Computed values

Task: estimate the r2SCAN result for an additional O atom in a-Ti38B25N37 (top of the lowest-barrier long-range migration path in one cell, titanium neighbors at 1.82, 1.85 and 1.91 Å) (remark: a learned potential made the glass).
Answer: imaginary vibrational frequency of O in the fixed host, lowest of three modes 114 cm^-1, O vibrational frequency (host atoms fixed, middle of three modes) 565 cm^-1 and highest of the three normal-mode frequencies of oxygen in a rigid host 756 cm^-1